lone Ta ad-atom on Rh(110) by transition-state theory on PBEsol (remark: the same calculation in r2SCAN+rVV10 missed its lab check on barriers; the adatom is metastable, as it's lower once it enters or rearranges the surface) → site-to-site jump frequency per path along the second-easiest direction at 25 °C 1.6e-25 s⁻¹, site-to-site jump frequency per path along the second-easiest direction at 100 °C 4.1e-18 s⁻¹, site-to-site jump frequency per path along the second-easiest direction at 250 °C 1.2e-09 s⁻¹, site-to-site jump frequency per path along the second-easiest direction at 400 °C 5.7e-05 s⁻¹